Simulation summary

LaY3Au4Ge4 (#12) | r²SCAN | mean distance from La to its 12 nearest neighbours: 3.261 Å | mean distance from Y to its 12 nearest neighbours: 3.200 Å